First-principles data

r2SCAN run on CaCu4P2(100) surface [P21/c, no. 14] finished: surface energy σ = 1.03 J/m2
PBEsol run on CaAg2Ge2(101) surface [I4/mmm, no. 139] finished: surface energy σ = 0.94 J/m2
r2SCAN run on monoclinic Cu2GeS3(110) surface finished: surface energy σ = 0.44 J/m2
r2SCAN run on GeSi2S6(11-1) surface [C2/c, no. 15] finished: surface energy σ = 0.17 J/m2
r²SCAN+rVV10 run on AuSb(110) surface [Fm-3m, no. 225] finished: surface energy σ = 0.85 J/m2
r2SCAN run on Zn4SeS3(11-20) surface [R3m, no. 160] finished: surface energy σ = 0.49 J/m2
r2SCAN run on LiNd2S3(001) surface [C2/m, no. 12] finished: surface energy σ = 0.73 J/m2
r2SCAN run on V2C(0001) surface [P-3m1, no. 164] finished: surface energy σ = 2.96 J/m2
r²SCAN+rVV10 run on Cu2MgSnTe4(112) surface [I-4, no. 82] (remark: may be polar) finished: surface energy σ = 0.49 J/m2
r2SCAN run on Sr8Bi4OF2(110) surface [I4/mmm, no. 139] finished: surface energy σ = 0.57 J/m2
r2SCAN run on Sc2RhAl(102) surface [P4/mmm, no. 123] finished: surface energy σ = 1.39 J/m2
r²SCAN+rVV10 run on SbSeBr(001) surface [Pnma, no. 62] finished: surface energy σ = 0.28 J/m2
r²SCAN+rVV10 run on Ag2CdGeS4(112) surface [I-4, no. 82] finished: surface energy σ = 0.65 J/m2
r2SCAN run on Mn3Co4Ge(11-23) surface [R-3m, no. 166] finished: surface energy σ = 2.34 J/m2
r2SCAN run on Nb3B2(210) surface [P4/mbm, no. 127] finished: surface energy σ = 3.33 J/m2
r²SCAN+rVV10 run on InSn3Te4(111) surface [P4/mmm, no. 123] finished: surface energy σ = 0.37 J/m2